Calculated properties

Within LDA on r²SCAN+rVV10 geometries, a wurtzite Al0.67Sc0.33N(0001) film sandwiched between two Pt(111) electrodes under short-circuit boundary conditions (8 cation planes thick, ordered alloy with zigzag chains of the rarer cation, fcc Pt strained to fit the film, abrupt single-domain model, with 2/3 N added for each outermost cation at its top interface, polarized toward the top interface) (remark: not checked against measurements) is found to have a shift of the top interface's electron barrier from the stoichiometric interface's of 0.00 eV.